{"compound": "Ti3VS6Se2", "space_group": "No. 156", "system": "on the lattice of W3VS6Se2", "method": "rVV10", "nearest-neighbor distance averaged over all atoms [Å]": 2.432, "⟨d⟩ from the Ti site to its 6 NNs [Å]": 2.449}
{"compound": "Y3SiN", "space_group": "No. 221", "system": "on the lattice of Y3GeN", "method": "DFT (PBEsol)", "nearest-neighbor distance averaged over all atoms [Å]": 2.522, "⟨d⟩ from the Si site to its 12 NNs [Å]": 3.294}
{"compound": "CaAl2Te4", "space_group": "No. 97", "system": "+3% biaxial strain in the (110) plane, other dimensions held", "method": "hybrid DFT (HSE06)", "nearest-neighbor distance averaged over all atoms [Å]": 2.764, "min. Te–1NN distance [Å]": 2.640, "d_max from Te to its first coordination shell [Å]": 2.650}
{"compound": "InC12", "system": "atomically thin sheet", "method": "DFT (r2SCAN)", "nearest-neighbor distance averaged over all atoms [Å]": 1.588, "a-axis length [Å]": 4.253}
{"compound": "BaSb4", "space_group": "No. 14", "system": "on the lattice of CaSb4", "method": "DFT (PBEsol)", "nearest-neighbor distance averaged over all atoms [Å]": 2.893, "⟨d⟩ from the Ba site to its 6 NNs [Å]": 3.335}
{"compound": "Mg2Pb5S5Se2", "space_group": "No. 8", "system": "-3% uniaxial strain along [010], other dimensions held", "method": "DFT (r2SCAN)", "nearest-neighbor distance averaged over all atoms [Å]": 2.745, "min. Se–1NN distance [Å]": 2.837, "d_max from Se to its first coordination shell [Å]": 3.215}
{"compound": "Ag5Cu3", "space_group": "No. 107", "system": "-3% uniaxial strain along [100], other dimensions held", "method": "DFT (r2SCAN)", "nearest-neighbor distance averaged over all atoms [Å]": 2.632, "min. Ag–1NN distance [Å]": 2.570, "d_max from Ag to its first coordination shell [Å]": 2.928}
{"compound": "LiYbCd", "space_group": "No. 187", "system": "-4.5% uniaxial strain along [11-20], other dimensions held", "method": "DFT (r2SCAN)", "nearest-neighbor distance averaged over all atoms [Å]": 2.918, "min. Yb–1NN distance [Å]": 3.243, "d_max from Yb to its first coordination shell [Å]": 3.582}
{"compound": "La2CrCu3P4", "space_group": "No. 115", "system": "on the lattice of La2CrIr3P4", "method": "DFT (r2SCAN)", "nearest-neighbor distance averaged over all atoms [Å]": 2.553, "average distance from the Cu site to the atoms in its nearest-neighbour shell [Å]": 2.418}
{"compound": "CsLaSn2O6", "space_group": "No. 123", "system": "-1.5% uniaxial strain along [001], other dimensions held", "method": "DFT (r2SCAN)", "nearest-neighbor distance averaged over all atoms [Å]": 2.203, "min. Sn–1NN distance [Å]": 2.020, "d_max from Sn to its first coordination shell [Å]": 2.084}
{"compound": "Co5Al3", "space_group": "No. 156", "system": "on the lattice of Cu5Al3", "method": "DFT (PBEsol)", "nearest-neighbor distance averaged over all atoms [Å]": 2.481, "⟨d⟩ from the Co site to its 12 NNs [Å]": 2.597}
{"compound": "AgZnNbO4", "space_group": "No. 82", "system": "+1.5% biaxial strain in the (001) plane, other dimensions held", "method": "hybrid DFT (HSE06)", "nearest-neighbor distance averaged over all atoms [Å]": 1.948, "min. Ag–1NN distance [Å]": 2.441, "d_max from Ag to its first coordination shell [Å]": 2.441}
{"compound": "high tridymite (SiO2)", "system": "+0.75% shear strain between [11-20] and [0001]", "method": "hybrid DFT (HSE06)", "nearest-neighbor distance averaged over all atoms [Å]": 1.601, "min. O–1NN distance [Å]": 1.600, "d_max from O to its first coordination shell [Å]": 1.602}
{"compound": "AlGaO3", "space_group": "C2/c", "system": "on the lattice of ScGaO3", "method": "hybrid DFT (HSE06)", "nearest-neighbor distance averaged over all atoms [Å]": 1.930, "⟨d⟩ from the Al site to its 6 NNs [Å]": 2.057}
{"compound": "V5S4", "space_group": "No. 87", "system": "+2.4% biaxial strain in the (100) plane, other dimensions held", "method": "DFT (r2SCAN)", "nearest-neighbor distance averaged over all atoms [Å]": 2.376, "min. V–1NN distance [Å]": 2.349, "d_max from V to its first coordination shell [Å]": 2.652}
{"compound": "L12 YPd3", "system": "on the lattice of NpPd3", "method": "DFT (PBEsol)", "nearest-neighbor distance averaged over all atoms [Å]": 2.882, "⟨d⟩ from the Y site to its 12 NNs [Å]": 2.882}